O<sub>2</sub>Po (space group Pbca) | HSE06+D3 | theoretical band-gap energy: 3.5 eV
Al2SeS2 (space group P3m1), temperature: 300 | r2SCAN+rVV10 | c-axis lattice thermal conductivity at 300 K from the Boltzmann transport equation with r2SCAN: 2.19 W/m-K
Au<sub>4</sub>HfSc (space group C2/m), (11-2) facet | DFT (PBEsol) | work function: 4.5 eV
Be<sub>2</sub>S<sub>4</sub>Si (space group P2<sub>1</sub>) | r2SCAN+rVV10 | atomic volume: 17 Å^3/atom
HoLiMgN<sub>4</sub>W (space group Pna2<sub>1</sub>) | HSE06 hybrid DFT (remark: 4f levels left out) | theoretical band-gap energy: 3.9 eV
Cs<sub>2</sub>SnTe<sub>4</sub>Zn (space group C2/c), temperature: 300 | r2SCAN+rVV10 | max. principal κ<sub>L</sub> (300 K, BTE, r2SCAN): 0.30 W/m-K | isotope-pure κ<sub>ph</sub> at T = 300 K, averaged over directions (BTE, r2SCAN): 0.26 W/m-K | proportion of heat-carrying phonon scattering due to four-phonon interactions in an r2SCAN BTE calculation at 300 K: 21.9 % | phonon mean free path at 50% cumulative lattice thermal conductivity at 300 K (BTE, r2SCAN): 10.6 nm | r2SCAN phonon thermal conductivity in the a direction at 300 K from Boltzmann transport theory: 0.29 W/m-K | component of the lattice thermal conductivity tensor along b at 300 K (DFT-r2SCAN, BTE): 0.28 W/m-K
AsCHfSc (space group P6<sub>3</sub>mc) | r2SCAN+rVV10 | net magnetization: 0.0 μ_B/atom
CsCl-type HgLi (space group Pm-3m) | r2SCAN+rVV10 | G-modulus: 21 GPa | tensile modulus: 53 GPa
Al<sub>15</sub>Ca<sub>4</sub>Ho (space group R-3m) | r2SCAN meta-GGA | bulk modulus B<sub>0</sub>: 66 GPa
AgAsCa<sub>2</sub>Ni<sub>2</sub>O<sub>12</sub>V<sub>2</sub> (space group Ibca) | Boltzmann equation in r2SCAN+U (remark: without scattering by spins) | lattice thermal conductivity anisotropy κ<sub>max</sub>/κ<sub>min</sub> at 300 K (r2SCAN+U, BTE): 1.13 | lowest directional κ<sub>L</sub> at 300 K (r2SCAN+U, phonon BTE): 2.28 W/m-K | r2SCAN+U BTE lattice thermal conductivity κ<sub>lat</sub> at 300 K, averaged over x, y and z: 2.46 W/m-K
N<sub>8</sub>TiZn<sub>4</sub>Zr<sub>3</sub> (space group P3m1) | r2SCAN meta-GGA | formation energy ΔE<sub>cp</sub> relative to the most competing phases: 22 meV per atom
Co<sub>3</sub>Mn (space group Cmmm) | r2SCAN meta-GGA | bulk modulus B<sub>0</sub>: 181 GPa
CsCuSe<sub>3</sub>Zr (space group Cmcm) | r2SCAN+rVV10 | maximum zone-center phonon frequency without the nonanalytic correction: 232 1/cm | frequency ω of the phonon with the highest infrared intensity: 98 1/cm | strength of the most intense infrared absorption line normalised to the summed strength of all lines: 41 % | IR intensity of the strongest mode: 1022 km/mol per formula unit | volume-normalized sum of all IR mode intensities: 15.90 km/mol per Å³
Bi<sub>2</sub>CrFeO<sub>6</sub> (space group P2<sub>1</sub>) | r2SCAN meta-GGA | bulk modulus B<sub>0</sub>: 116 GPa
AgAs<sub>3</sub>Si<sub>2</sub> (space group Cmc2<sub>1</sub>) | r2SCAN with the gap of HSE06, with independent particles | film k at 365 nm: 2.13 | film refractive index at 365 nm: 3.83
Au<sub>2</sub>SnTh (space group Fm-3m), (210) facet | r2SCAN meta-GGA | work function: 4.2 eV